## Ru [P63/mmc], adsorbed Cl* on the (0001) facet, unreconstructed vicinal (01-19) surface, close-packed A-type step (square microfacet), alternating A and B steps, average terrace width 10.5 Å, one Cl per 8.1 Å of step length, Cl in an fcc hollow site at the step, bound to 1 step-edge and 2 terrace Ru atoms
PBEsol results
height above the unrelaxed step edge: 1.81 Å
offset from the unrelaxed step edge towards the lower terrace: -1.45 Å
shortest Cl-Ru distance: 2.42 Å

## Cu [Fm-3m], foreign Mo atom on the (111) crystal face, unreconstructed stepped (332) surface, 11.7 Å wide terraces, close-packed B steps with triangular microfacets, one first-layer Cu at the step bottom replaced by Mo every 7.6 Å along the step
PBEsol results
height above the unrelaxed step edge: -2.01 Å
offset from the unrelaxed step edge towards the lower terrace: 0.80 Å
shortest Mo-Cu distance: 2.51 Å